First-principles data

Within r²SCAN+rVV10, La₅Sn₃O (I4/mcm, #140) is found to have a density of 6.49 g/cm³, an energy above competing phases of -17 meV/atom, a cohesive energy of 5.27 eV/atom and a states at Fermi level of 0.49 per eV per atom.
LuScPtB₃C₃Bi (R3, #146) was studied in r²SCAN, where its density equals 7.83 g/cm³, its energy above competing phases equals 125 meV/atom and its cohesive energy equals 6.26 eV/atom.
Within r²SCAN+rVV10, KZn₄As₃ (R-3m, #166) is found to have a density of 5.09 g/cm³ and a cohesive energy of 2.47 eV/atom.
TiTa2W3RuOs2Sn (P4/nmm) was studied in r²SCANh, where its density equals 16.38 g/cm³ and its energy above competing phases equals 34 meV/atom.
α-chromium sesquioxide was studied in r²SCAN+U, where its density equals 5.20 g/cm³ and its energy above competing phases equals -156 meV/atom. Experiment gives it a density of 5.2 g/cm³ (hexagonal, listed as specific gravity).
Within r²SCAN, Tl₂CdSnS₄ (I-42m, #121) is found to have a density of 6.09 g/cm³, an energy above competing phases of 11 meV/atom and a cohesive energy of 3.10 eV/atom.
silver vanadium trioxide (Fmmm, #69) was studied in r²SCAN, where its density equals 4.26 g/cm³, its energy above competing phases equals 98 meV/atom and its cohesive energy equals 4.97 eV/atom. In experiments on AgVO3 (orthorhombic), the density is 5200 kg/m³.
Sc2Nb7Ni (P4/mmm) was studied in r²SCAN, where its density equals 7.33 g/cm³, its energy above competing phases equals 74 meV/atom, its cohesive energy equals 5.80 eV/atom and its states at Fermi level equals 1.28 per eV per atom.
Sc₃B₅C (P-62m, #189) was studied in r²SCAN, where its density equals 3.84 g/cm³, its energy above competing phases equals -3 meV/atom, its cohesive energy equals 6.48 eV/atom and its states at Fermi level equals 0.26 per eV per atom.
Ta₂Ru₄ZnSi (P4/mmm, #123) was studied in r²SCAN+rVV10, where its density equals 12.63 g/cm³, its energy above competing phases equals -101 meV/atom and its cohesive energy equals 6.86 eV/atom.
Within r²SCAN, Lu2O3 (Pbcn) is found to have a density of 10.05 g/cm³, an energy above competing phases of 63 meV/atom and a cohesive energy of 7.23 eV/atom. In the lab, Lu2O3 (cubic, Ia-3) shows a density of 9.41 g/cm³ (298 K).
Ta6O (C2/c) was studied in r²SCAN, where its density equals 16.02 g/cm³, its energy above competing phases equals 37 meV/atom, its cohesive energy equals 7.82 eV/atom and its states at Fermi level equals 0.57 per eV per atom.
Within r²SCAN, Zn₄Si (P-3m1, #164) is found to have a density of 6.60 g/cm³, an energy above competing phases of 121 meV/atom, a cohesive energy of 1.98 eV/atom and a states at Fermi level of 0.25 per eV per atom.
Within r²SCAN, Pt₂IrTeSe₅ (P2/m, #10) is found to have a density of 8.78 g/cm³, an energy above competing phases of 30 meV/atom and a cohesive energy of 4.12 eV/atom.
YTh₂As₂Se (Immm, #71) was studied in r²SCAN+rVV10, where its density equals 8.37 g/cm³, its energy above competing phases equals 26 meV/atom, its cohesive energy equals 6.06 eV/atom and its states at Fermi level equals 0.56 per eV per atom.
frankdicksonite (barium difluoride) was studied in r²SCAN, where its density equals 4.90 g/cm³, its energy above competing phases equals -848 meV/atom and its cohesive energy equals 5.45 eV/atom. In the lab, BaF2 (Fm-3m) shows a density of 4.886 g/cm³ (fluorite, 298 K, X-ray density) and a cohesive energy of 5.29 eV per atom (fluorite).
Sr7LaTa6V2O24 (R3) was studied in r²SCAN, where its density equals 7.48 g/cm³, its energy above competing phases equals 40 meV/atom, its cohesive energy equals 6.74 eV/atom and its states at Fermi level equals 0.11 per eV per atom.
CoAl₅(BO₃)₆ (P2₁/c, #14) was studied in r²SCAN, where its density equals 3.83 g/cm³, its energy above competing phases equals 12 meV/atom and its cohesive energy equals 6.48 eV/atom.
Si₃As₄O₁₂ (C2, #5) was studied in r²SCAN+rVV10, where its density equals 3.50 g/cm³, its energy above competing phases equals 29 meV/atom and its cohesive energy equals 5.28 eV/atom.
Within r²SCAN, In4S3 (P42/m) is found to have a density of 4.72 g/cm³, an energy above competing phases of 60 meV/atom and a cohesive energy of 3.18 eV/atom.
Li₂Pd₄As (P4/mmm, #123) was studied in r²SCAN, where its density equals 8.47 g/cm³, its energy above competing phases equals 123 meV/atom, its cohesive energy equals 3.61 eV/atom and its states at Fermi level equals 0.40 per eV per atom.
Within optB86b-vdW, RuONCl₃ (Cmcm, #63) is found to have a density of 3.23 g/cm³ and an energy above competing phases of -20 meV/atom.
Pb₂Mn₂Si₂O₉ (Pca2₁, #29) was studied in r²SCAN+U, where its density equals 6.16 g/cm³ and its energy above competing phases equals -14 meV/atom. In experiments on Pb2Mn2Si2O9 (kentrolite, C2221), the density is 6190 kg/m³.
PdAl₄ (Ccce, #68) was studied in r²SCAN, where its density equals 4.11 g/cm³, its energy above competing phases equals 215 meV/atom, its cohesive energy equals 3.88 eV/atom and its states at Fermi level equals 0.39 per eV per atom.